Computed values

Q: What does DFT-r2SCAN give for an O vacancy with added 2 F near the interface of amorphous Al2O3 on amorphous In3GaZn2O8 (5.2 Å into the amorphous Al2O3 from interface 1) (remark: one site in one model; shallow levels aren't counted)?
A: The stable charge across the gap of amorphous In3GaZn2O8 is 0.00 e.

Q: What does DFT-HSE06 give for an O vacancy with added 2 H near the interface of amorphous HfO2 on amorphous In3GaZn2O8 (0.0 Å into the amorphous HfO2 from interface 2) (remark: one site in one model; shallow levels aren't counted; the passivant doesn't stay bonded at the defect; a nearby site is lower; a lower state of another sort isn't counted; includes a wider rearrangement of the stack)?
A: The stable charge across the gap of amorphous In3GaZn2O8 is 4 e.